First-principles data

UCuP2 (space group I4/mmm); PET-OMat-S (machine-learned potential); heat of formation: -0.67 eV/atom
A15 Nb₃Ir; DFT (PBEsol); DOS near EF (about ±0.2 eV): 0.672 states/eV per atom; shear modulus (VRH average): 109.1 GPa; polycrystalline Young's modulus (Hill): 284.4 GPa; C11: 454.7 GPa; C12: 134.7 GPa; C44: 84.02 GPa
MgY₂Ni₉ (space group R3m, rhombohedral); SevenNet-0 (machine-learned potential); bulk modulus B: 137 GPa
CuAlTe₂ (space group I4̄2d, tetragonal), uniaxial strain ∥ [100]: +0.8%; hybrid DFT (HSE06); average volume per atom: 27.7 Å3/atom